Computed values

When the (11-20) surface of Co3PdNi [R3m] (6.4 Å film) is calculated with PBEsol, the magnetic moment is 1.27 μ_B/atom.
We ran PBEsol on orthorhombic Gd3YCu2O8 [Amm2] and found that its magnetic moment is 1.50 μ_B/atom.
When tetragonal ScNbCo2 [P4/mmm] is calculated with PBEsol, the magnetic moment is 0.38 μ_B/atom.
When the (001) surface of ZrCo4P2 [P42/mnm] (3.5 Å film) is calculated with r2SCAN, the magnetic moment is 0.86 μ_B/atom.
When hexagonal FePt5(10-10) [P-62m] (slab thickness = 8.2 Å) is calculated with PBEsol, the magnetic moment is 0.78 μ_B/atom.
We ran r2SCAN on a thin (101)-oriented layer of Fe8N (thickness of about 8 Å, with substitution of the outermost Fe by Mn) and found that its magnetic moment is 2.40 μ_B/atom.
When hexagonal Mo2Ru3Ni [P-6m2] is calculated with r2SCAN, the magnetic moment is 0.15 μ_B/atom.
We ran r2SCAN on Mn6Co5Pt [Immm] and found that its magnetic moment is 2.10 μ_B/atom.